At the HSE06 level, the (0001) surface of Pt2NiCu9 (space group P-3m1) (6.3 Å film) (remark: doubtful) shows a work function of 4.84 eV.
At the r2SCAN+D3(BJ) level, a 2D form of AlNi₅Se₂ (space group I4/mmm) (layer count 2) shows a work function of 4.91 eV.